Simulation summary

Compound & Case & Functional & Remark & Result \\
\hline
surface reaction Ru(CH$_3$C(CH)C(CH$_2$)CH$_3$)(CO)$_3$* = Ru(CO)$_3$* + CH$_3$C(CH)C(CH$_2$)CH$_3$* at Ru(0001) & - & harmonic transition-state theory on RPBE//rev-vdW-DF2 & a ligand is bound by another atom than usual & log10 of the backward rate constant in site⁻¹ s⁻¹ at 300 °C and unit coverages 9.1 \\
reaction SiI$_3$N(C(CH$_3$)(NCH(CH$_3$)$_2$))(CH(CH$_3$)$_2$)* → SiI$_2$N(C(CH$_3$)(NCH(CH$_3$)$_2$))(CH(CH$_3$)$_2$)* + I* at the Ni/Si-terminated NiSi(010) surface, with lattice constants b < a < c & - & harmonic transition-state theory on r2SCAN+rVV10//rev-vdW-DF2 & the same calculation in rev-vdW-DF2 missed its lab check on barriers; the surface itself rearranges & log10 of the backward rate constant in site⁻¹ s⁻¹ at 300 °C and unit coverages -11.5; log10 of the reaction probability per incident gas molecule at 300 °C -0.2 \\
the reaction Br2* → 2 Br* on Mo/Si-terminated tetragonal MoSi2(110) & - & harmonic transition-state theory on RPBE//rev-vdW-DF2 & no saddle, as the path falls straight to the products; a reactant or product has no intact minimum & log10 of the backward rate constant in site⁻¹ s⁻¹ at 300 °C and unit coverages -7.7 \\
breakdown of SiHCH$_2$CHCH$_2$ already adsorbed on Co/Si-terminated CoSi$_2$(110) into CH$_2$CHCH$_2$* and SiH* & - & harmonic transition-state theory on rev-vdW-DF2 & this method missed its lab check on barriers & log10 of the backward rate constant in site⁻¹ s⁻¹ at 300 °C and unit coverages 4.0 \\
the reaction Al(N(CH3)2)(EtCp)* → Al(EtCp)* + N(CH3)2* on Al/Ru-terminated RuAl(110) & - & harmonic transition-state theory on RPBE//rev-vdW-DF2 & - & log10 of the backward rate constant in site⁻¹ s⁻¹ at 300 °C and unit coverages 4.6 \\
splitting of surface-bound SiH$_3$Cl into surface-bound SiH$_2$Cl and H on the Co/Si-terminated (100) face of CoSi already carrying 8.5 adsorbed chlorine atoms per square nanometer & simulation cell of 1.17 nm² in the surface plane & harmonic transition-state theory on r2SCAN+rVV10//rev-vdW-DF2 & the same calculation in rev-vdW-DF2 missed its lab check on clean surfaces' barriers; the surface itself rearranges; the layer rearranges into a higher form than its reference, and a lower one may exist; the slab's lower magnetic state isn't used & log10 of the backward rate constant in site⁻¹ s⁻¹ at 300 °C and unit coverages 9.0 \\
cleavage of CHOH* into HCO* and H* on the Al/Cu-terminated (101) surface of θ-phase CuAl$_2$ & - & harmonic transition-state theory on r2SCAN+rVV10//rev-vdW-DF2 & the same calculation in rev-vdW-DF2 missed its lab check on barriers; the surface itself rearranges & log10 of the backward rate constant in site⁻¹ s⁻¹ at 300 °C and unit coverages -0.8 \\
reaction Ta((CH3)3CN)* → Ta* + (CH3)3CN* on Al-terminated Al3Ta(110) precovered with 17.2 Al per nm² & simulation cell of 1.4 nm² in the surface plane & harmonic transition-state theory on optB88-vdW//rev-vdW-DF2 & the same calculation in rev-vdW-DF2 missed its lab check on clean surfaces' barriers; the surface itself rearranges; an adsorbed state may be short-lived; the barrier may be far too high, as the path may not begin at the reactant's lowest pose; a lower path, on which other bonds change too, may exist; only an estimate, as no saddle converged & log10 of the backward rate constant in site⁻¹ s⁻¹ at 300 °C and unit coverages -5.3 \\
reaction NiCp(NO)* + H* → Ni(NO)* + CpH* on Al-terminated Ni2Al3(10-11) & - & harmonic transition-state theory on r2SCAN+rVV10//rev-vdW-DF2 & the same calculation in rev-vdW-DF2 missed its lab check on barriers; a ligand is bound by another atom than usual; probably too high; only an estimate, as no saddle converged & log10 of the backward rate constant in site⁻¹ s⁻¹ at 300 °C and unit coverages -7.9 \\
TaF* dissociation to Ta* + F* on Si-terminated TaSi$_2$(10-12) at a preadsorbed Cl density of 3.9 nm⁻² & simulation cell of 1.53 nm² in the surface plane & harmonic transition-state theory on optB88-vdW//rev-vdW-DF2 & the same calculation in rev-vdW-DF2 missed its lab check on clean surfaces' barriers; an adsorbed state may be short-lived & log10 of the backward rate constant in site⁻¹ s⁻¹ at 300 °C and unit coverages 10.9 \\
breakdown of Ti(NH$_2$)(HI)I$_2$ already adsorbed on N/Ti-terminated TiN(100) into Ti(NH$_2$)I$_2$* and HI* & - & harmonic transition-state theory on r2SCAN+rVV10//rev-vdW-DF2 & the same calculation in rev-vdW-DF2 missed its lab check on barriers; no saddle was found on the path & log10 of the backward rate constant in site⁻¹ s⁻¹ at 300 °C and unit coverages 13.1 \\
the reaction SiH2Cl2* → SiHCl2* + H* on Ni-terminated δ-Ni2Si(100) (axes b < a < c) precovered with 5.7 CO per nm² & 1.05 nm² cell & harmonic transition-state theory on r2SCAN+rVV10//rev-vdW-DF2 & the same calculation in rev-vdW-DF2 missed its lab check on clean surfaces' barriers; the layer rearranges into a higher form than its reference, and a lower one may exist & log10 of the backward rate constant in site⁻¹ s⁻¹ at 300 °C and unit coverages 12.5; common logarithm of the reaction probability per surface collision from the gas phase at 300 °C, layer blocking not included 0.0 \\
SiH$_2$I$_2$(ads) → SiHI$_2$(ads) + H(ads) on Si-terminated Mo$_3$Si(110), CO-precovered at 3.0 nm⁻² & simulation cell of 1.35 nm² in the surface plane & harmonic transition-state theory on r2SCAN+rVV10//rev-vdW-DF2 & the same calculation in rev-vdW-DF2 missed its lab check on clean surfaces' barriers & log10 of the backward rate constant in site⁻¹ s⁻¹ at 300 °C and unit coverages 10.2; common logarithm of the reaction probability per surface collision from the gas phase at 300 °C, layer blocking not included 0.0 \\
dissociation of H from adsorbed BHOC(CH$_3$)(CHC(CH$_3$)(O)), leaving BOC(CH$_3$)(CHC(CH$_3$)(O))* with H* also adsorbed, at Rh(100) & - & harmonic transition-state theory on rev-vdW-DF2 & this method missed its lab check on barriers & log10 of the backward rate constant in site⁻¹ s⁻¹ at 300 °C and unit coverages 5.1 \\
dissociation CH$_2$CO* → CH$_2$* + CO* on the Si-terminated RhSi(011) surface (MnP structure, axis setting b < a < c) precovered with 15.2 Si atoms per nm² & simulation cell of 1.58 nm² in the surface plane & harmonic transition-state theory on rev-vdW-DF2 & this method missed its lab check on clean surfaces' barriers; an adsorbed state may be short-lived; the surface itself rearranges & log10 of the backward rate constant in site⁻¹ s⁻¹ at 300 °C and unit coverages -0.2 \\
reaction Mo(CH2CHCH2)Cp(CO)2* + O* → Mo(CH2CHCH2)Cp(CO)* + CO2* on Mo(111) & - & harmonic transition-state theory on optB88-vdW//rev-vdW-DF2 & the same calculation in rev-vdW-DF2 missed its lab check on barriers; an adsorbate's ring lies on the surface, and has nearly left its metal; the barrier may be far too high, as the path may not begin at the reactant's lowest pose; only an estimate, as no saddle converged & log10 of the backward rate constant in site⁻¹ s⁻¹ at 300 °C and unit coverages -0.8 \\
reaction AlCpI2* → AlI2* + (Cp)* on Al/Rh-terminated RhAl(110) & - & harmonic transition-state theory on rev-vdW-DF2 & this method missed its lab check on barriers; a pose with a barely broken bond is lower; the barrier may be far too high, as the path may not begin at the reactant's lowest pose; only an estimate, as no saddle converged & log10 of the backward rate constant in site⁻¹ s⁻¹ at 300 °C and unit coverages 9.3 \\
the reaction Ta((CH3)3CN)(N(CH3)2)2(NH3)* → Ta((CH3)3CN)(N(CH3)2)2(NH2)* + H* on N-terminated ε-TaN(10-11) & - & harmonic transition-state theory on RPBE//rev-vdW-DF2 & - & log10 of the backward rate constant in site⁻¹ s⁻¹ at 300 °C and unit coverages -6.3 \\
Al(CH₃)Cl₂* dissociation into AlCl₂* and CH₃* on Co(0001) & - & harmonic transition-state theory on r2SCAN+rVV10//rev-vdW-DF2 & the same calculation in rev-vdW-DF2 missed its lab check on barriers; the barrier may be far too high, as the path may not begin at the reactant's lowest pose; no saddle, as the path falls straight to the products & log10 of the backward rate constant in site⁻¹ s⁻¹ at 300 °C and unit coverages 9.7; log10 of the reaction probability per incident gas molecule at 300 °C 0.0 \\